DFT results

According to ωB97M-V//r²SCAN+rVV10, the reaction Hf(NMe2)3* + F* → Hf vacancy + HfF(NMe2)3(g) at a top Hf atom (originally bonded to 6 F) on HfF₄ (100) (A = 1.52 nm² per surface cell) (remark: not checked against measurements; a state may be metastable) has a desorption energy (E_des) of the etch product of 3.47 eV. At the ωB97M-V//r²SCAN+rVV10 level, the reaction MgBr2* → Mg vacancy + MgBr2(g) at a top Mg atom (originally bonded to 5 Cl) on MgCl2(10-14) (1.56 nm² cell) (remark: not checked against measurements) shows a desorption energy (E_des) of the etch product of 3.26 eV.